DFT results

Stillinger-Weber (force field) predicts that zinc blende ZnS in F-43m has an energy relative to the P63mc phase of -0.01 meV per atom.
LAK gives δ-WN in P-6m2 (remark: doubtful: it includes the strain energy of another functional's geometry) an energy relative to the P63mc phase of 77.69 meV per atom.
MEAM (force field) predicts that 2H-SiC (starting from the wurtzite structure) has an energy relative to the P63mc phase of 4.22 meV per atom.
LDA predicts that InSeBr in P3m1 (remark: doubtful: it includes the strain energy of another functional's geometry) has an energy relative to the P63mc phase of -0.81 meV per atom.